Calculated properties

Compound, System, Functional, Remark, Result
α-cristobalite SiO2(101) with 4.9 single silanols per nm², "reaction O-InMe2* + MeNH2 → O-InMe(NHMe)* + CH4 (co-reactant's ligand exchange; following O-H* + InMe3 → O-InMe2* + CH4; the grafted In is bonded to one O and one OH of the surface), 1.63 nm² cell", HSE06-D3(BJ)//r²SCAN+rVV10 with a CCSD(T) cluster correction, r2SCAN+rVV10 missed its lab check on barriers, intrinsic activation energy (adsorbed state to transition state) 1.40 eV; energy of the activated complex with the isolated reactants taken as zero 0.34 eV
Si0.5Ge0.5(100)-2×1 capped with one F per dimer atom, "etch step F(g) → F (on its neighbour Si), with none of the surface's bonds parted, though Ge-Si is stretched to 3.0 Å (the first reaction of F• near the Ge-Si back bond of (*Si)2(*SiF)GeF), near the site: one Si atom starts bonded to Si at 2.35, Ge at 2.39, Ge at 2.40, Ge at 2.40 Å, 1.22 nm² cell", r²SCAN+rVV10, this method missed its lab check on barriers; another bond may react more easily; no saddle was found; one random arrangement of the alloy; semilocal DFT tends to lower or remove radicals' barriers, activation barrier from the start of the path 0.00 eV
otherwise clean GaAs(111)A-(2×2), "reaction C(CH3)3* → H* + CH2C(CH3)2(g) (β-hydride elimination; the group's β H atom goes to a surface As atom that is bonded to its site) at two bonded surface atoms (Ga-C(CH3)3 and bare As), 1.66 nm² cell", HSE06-D3(BJ)//r²SCAN+rVV10, not checked against measurements, E_act 1.83 eV; barrier for the back reaction of the adsorbed products 0.49 eV
"Si(100)-(2×1), with one F on each dimer atom", "etch step (*Si)2(*SiF)SiF + F(g) → (*Si)2SiF2 + *SiF• (F• breaking the Si-Si dimer bond; biaxially strained by +2%), 1.23 nm² cell", r²SCAN+rVV10, this method missed its lab check on barriers; no saddle was found; semilocal DFT tends to lower or remove radicals' barriers, activation barrier from the start of the path 0.00 eV